DFT results

With DFT-HSE06, we obtain for TiVMn<sub>2</sub>S<sub>8</sub> (P1) (remark: doubtful: it includes the strain energy of another functional's geometry) an energy relative to the P-1 order with 67% unlike pairs of -2.883 meV/atom.